First-principles data

CaO (Cmcm, No. 63) by r2SCAN meta-GGA => energy relative to the rock-salt phase 96.10 meV/atom
BaO (P42/mnm) by DFT (PBEsol) => energy relative to the rock-salt phase 70.65 meV/atom
SrO (P63/mmc, No. 194), started as P63/mmc by N12 => energy relative to the rock-salt phase 52.82 meV/atom
SrTe (F-43m, No. 216) by r2SCAN meta-GGA => energy relative to the rock-salt phase 323.9 meV/atom